First-principles data

calcium hydride (CaH₂) (Fm3̄m), -0.5% biaxial strain in the (001) plane by BLYP+D3 => strain-induced change in total energy 0.201 meV per atom, average in-plane stress (σxx + σyy)/2 (tensile > 0) -0.497 GPa
SnHf₂S₅Se (P3m1), +3% biaxial strain in the (0001) plane by HSE06+D3 (remark: doubtful: two programs disagree under rev-vdW-DF2) => strain-induced change in total energy 19.72 meV per atom